MgHgZn2TeSe3 (Cm) by HSE06 → average distance d_avg from Se to the 4 nearest atoms 2.561 Å, average distance d_avg from Te to the 4 nearest atoms 2.705 Å
AgAlSeSO8 (Cm) by HSE06 → average distance d_avg from Se to the 4 nearest atoms 1.633 Å, average distance d_avg from S to the 4 nearest atoms 1.464 Å
Co4P4TeSe3 (Pc) by HSE06 → average distance d_avg from Se to the 4 nearest atoms 2.405 Å, average distance d_avg from Te to the 4 nearest atoms 2.451 Å
W6SeS3 (Amm2) by r²SCAN+rVV10 → average distance d_avg from Se to the 4 nearest atoms 2.617 Å
Hg4Zn6SeSTe8 (Cm) by r2SCAN → average distance d_avg from Se to the 4 nearest atoms 2.640 Å, average distance d_avg from S to the 4 nearest atoms 2.551 Å
Mg6SeS5 (Pm) by HSE06 → average distance d_avg from Se to the 4 nearest atoms 2.541 Å, average distance d_avg from S to the 4 nearest atoms 2.457 Å
HAlSeO5 (C2/c) by r2SCAN → average distance d_avg from Se to the 4 nearest atoms 1.643 Å
Sc5SiSe2S3 (C2/m) by r2SCAN → average distance d_avg from Se to the 4 nearest atoms 2.700 Å, average distance d_avg from S to the 4 nearest atoms 2.642 Å
Cd4MgS3Se2 (Cm) by HSE06 → average distance d_avg from Se to the 4 nearest atoms 2.620 Å
Ag2Ga2Te3Se (Fmm2) by r2SCAN → average distance d_avg from Se to the 4 nearest atoms 2.556 Å
MgCd3Zn2Se6 (Cm) by HSE06 → average distance d_avg from Se to the 4 nearest atoms 2.586 Å
Mg4Cd6Se3STe6 (C2) by HSE06 → average distance d_avg from Se to the 4 nearest atoms 2.685 Å, average distance d_avg from S to the 4 nearest atoms 2.593 Å
Li2CdSiTe3Se (Cm) by HSE06 → average distance d_avg from Se to the 4 nearest atoms 2.519 Å, average distance d_avg from Te to the 4 nearest atoms 2.710 Å
Cd3Zn2TeSe4 (Cm) by HSE06 → average distance d_avg from Se to the 4 nearest atoms 2.581 Å, average distance d_avg from Te to the 4 nearest atoms 2.794 Å
Ag4In4Se3S5 (P1) by HSE06 → average distance d_avg from Se to the 4 nearest atoms 2.636 Å
Zn2CdHgTe2Se2 (C2) by HSE06 → average distance d_avg from Se to the 4 nearest atoms 2.587 Å, average distance d_avg from Te to the 4 nearest atoms 2.739 Å
Cd5Se2STe2 (Imm2) by HSE06 → average distance d_avg from Se to the 4 nearest atoms 2.674 Å
Cu3SbTe2Se2 (C2) by PBEsol → average distance d_avg from Se to the 4 nearest atoms 2.445 Å, average distance d_avg from Te to the 4 nearest atoms 2.611 Å
Hg2Zn2S2TeSe (Cm) by HSE06 → average distance d_avg from Se to the 4 nearest atoms 2.595 Å, average distance d_avg from Te to the 4 nearest atoms 2.715 Å
CuInSeS (Cc) by r2SCAN → average distance d_avg from Se to the 4 nearest atoms 2.528 Å, average distance d_avg from S to the 4 nearest atoms 2.397 Å
Sc5SiSe5 (C2/m) by r2SCAN → average distance d_avg from Se to the 4 nearest atoms 2.727 Å
Mg2Hg4Se5S (P1) by r2SCAN → average distance d_avg from Se to the 4 nearest atoms 2.640 Å
MgCd3Zn2Te5Se (Cm) by HSE06 → average distance d_avg from Se to the 4 nearest atoms 2.606 Å, average distance d_avg from Te to the 4 nearest atoms 2.777 Å
Y4SeS3Te2 (C2) by HSE06 → average distance d_avg from Se to the 4 nearest atoms 2.819 Å, average distance d_avg from S to the 4 nearest atoms 2.733 Å